Simulation summary

distorted cubic TaN(100) without adsorbates, Ti atom (bonded to 4 O, and to N of the surface) of intact adsorbed Ti(OiPr)4, adsorption density 0.65 nm⁻² / PBEsol ΔSCF on r2SCAN+rVV10 geometries (remark: not checked against measurements; the thin slab distorts; the surface is metastable, as it has a lower form; the slab is probably too thin, so it may be 0.4 eV off; less sure for a transition metal in a compound) / core-level Ti 2p3/2 binding-energy shift (relative to Ti bonded to 4 O in gaseous Ti(OiPr)4, after adding the adsorbate-free surface's work function) -3.62 eV
clean TiN(100) surface, surface Ti atom (bonded to 5 N, and to F of the adsorbate; 0.1 Å below the adsorbate-free surface's top heavy atom; one of 4 alike) beside intact adsorbed TaF5, adsorption density 0.86 nm⁻² / PBEsol ΔSCF on r2SCAN+rVV10 geometries (remark: its lab check passed, but had no case like this) / XPS chemical shift of Ti 2p3/2 from the substrate component 0.09 eV
bare C54-TiSi2(001), surface Ti atom (bonded to 8 Si, and to Cl of the adsorbate; level with the adsorbate-free surface's top heavy atom; one of 3 alike) beside reacted SiMeCl3 (split into CH3Cl2Si (on Si and Ti) and Cl (on Ti)), coverage 0.64 per nm² / r2SCAN ΔSCF on r2SCAN+rVV10 geometries (remark: its lab check passed, but had no case like this; the thin slab distorts; the surface is metastable, as it has a lower form; other products may be lower) / XPS chemical shift of Ti 2p3/2 from the substrate component 0.59 eV / initial-state Ti 2p3/2 chemical shift referenced to the substrate signal 0.94 eV / final-state relaxation term in BE(Ti 2p3/2) − BE(substrate Ti 2p3/2) -0.35 eV
TiO2(110) (rutile, clean surface), surface Ti atom (bonded to 5 O, and to Cl of the adsorbate; 1.3 Å below the adsorbate-free surface's top heavy atom; one of 3 alike) beside the adsorbed product of the step TiCl4 → TiCl3* + Cl*, adsorption density 0.87 nm⁻² / PBEsol ΔSCF on r2SCAN+rVV10 geometries (remark: its lab check passed, but had no case like this; the product may have lower forms; less sure, as electrons probably drifted into a level that the hole pulls down; less sure for a transition metal in a compound) / XPS chemical shift of Ti 2p3/2 from the substrate component 0.10 eV